Simulation summary

La$_2$Sc in Immm by r²SCAN → unit-cell parameter a 3.646 Å, b lattice parameter 4.967 Å, length of lattice vector c 10.85 Å, calculated density 5.455 g cm⁻³, average nearest-neighbor distance 3.476 Å, avg. distance from Sc to its 12 NNs 3.578 Å
MoPd$_4$(10$\bar{1}$1) slab in R$\bar{3}$m, film thickness 7.1 Å by HSE03 (remark: doubtful) → N(E) within ~0.2 eV of E$_F$ 1.075 states/eV per atom
CoNi2Cu2Al5 in P4mm, (110) surface, 6.1 Å film by HSE (remark: doubtful) → workfunction 4.78 eV
TiMoAlC in P63mc, neutral C-on-Al antisite, 32-atom cell by HSE03 → N(E) within ~0.4 eV of E$_F$ 0.374 states/eV per atom
YbIr in Pm-3m, (110) surface, 9.3 Å film by GGA-PBEsol → workfunction 3.50 eV
Hf$_3$S$_4$Te$_2$ in P3m1, neutral Hf vacancy defect (site 1 of 3), cell size N$_{atoms}$ = 36 by HSE06+D3(BJ) (remark: doubtful: the cell, or its vacuum, may be too small for this result) → N(E) within ~0.4 eV of E$_F$ 0.095 states/eV per atom
Ta$_4$V$_2$C$_3$ in P3m1, Nb substitutional on Ta (site 3 of 4), sublattice concentration 1/16 by r2SCAN+rVV10 → N(E) within ~0.4 eV of E$_F$ 0.367 states/eV per atom
Ni$_5$AuSn$_2$ in Ama2 by GGA-PBEsol → N(E) within ~0.4 eV of E$_F$ 0.682 states/eV per atom
CeSI(001) slab in Pbca, film thickness 3.7 Å by GGA-PBEsol → average nearest-neighbor distance 2.780 Å, extent of the slab's atomic coordinates along the surface normal 3.547 Å, minimum nearest-neighbour distance 2.572 Å
V$_2$Mn$_3$Al in P4/mmm by GGA-PBEsol → N(E) within ~0.2 eV of E$_F$ 0.832 states/eV per atom, spin polarization P close to the Fermi level -73.64 %, modulus of rigidity (Hill average) 102.9 GPa, Hill-averaged Young's modulus 266.0 GPa, C$_{11}$ 385.8 GPa, C$_{12}$ 118.5 GPa
AuAg12Sn3 in Amm2 by AM05 → N(E) within ~0.4 eV of E$_F$ 0.290 states/eV per atom
BaPt$_4$In$_6$(001) slab in I$\bar{4}$2m, film thickness 10.0 Å by PET-OMat-S (machine-learned potential) → surface energy σ 0.80 J m-2
low cristobalite (SiO$_2$), (001) slab, film thickness 7.0 Å by GGA-PBEsol → electron affinity 4.51 eV [experimental value: SiO2 (phase not stated): electron affinity = 0.9 eV]
NiGeO$_3$ in R$\bar{3}$ by r2SCAN+rVV10 → largest atomic spin magnetic moment 1.681 μ_B
CaSnO$_3$ in P2$_1$/c, neutral Sn self-interstitial, 40-atom cell, chemical potentials of the pure elements by GGA-PBEsol → formation enthalpy 5.22 eV
Hf$_4$ZrSe$_{10}$ in C2/m by PET-OMAD-S+D3(BJ) (machine-learned potential) → frequency of the lowest Γ-point optical mode (negative values denote imaginary frequencies) 57.26 cm-1
Mg$_2$Co$_2$Ge in P4/mbm by HSE (remark: doubtful) → E$_f$ -0.04 eV/atom
Sc$_3$Mn$_2$PdGe$_3$ in Amm2 by r²SCAN (remark: not the ground state; doubtful) → bulk modulus K 101 GPa
Fe$_5$Co$_2$Ni$_5$ in C2/m by BEEF-vdW (remark: doubtful: it includes the strain energy of another functional's geometry) → E$_f$ 0.00 eV/atom
Lu$_2$Au$_2$In(100) slab in P4/mbm, film thickness 3.9 Å by HSE → workfunction 3.66 eV
In$_8$P$_5$As$_3$ in P3m1, neutral In vacancy defect (site 3 of 8), cell size N$_{atoms}$ = 48 by r2SCAN+D3(BJ) (remark: doubtful: the moment doesn't fit the electron count, so bands are partly filled on this k-mesh) → total spin moment m$_s$ of the cell 1.22 μ_B, largest atomic spin magnetic moment 0.487 μ_B
MgTiZn$_2$(110) slab in Fm$\bar{3}$m, film thickness 6.7 Å by HSE → workfunction 4.41 eV
TiBi$_2$(101) slab in I4/mcm, film thickness 11.2 Å by HSE → workfunction 4.05 eV
CaCu$_4$P$_2$ in R$\bar{3}$m by DFT-LDA → N(E) within ~0.4 eV of E$_F$ 0.201 states/eV per atom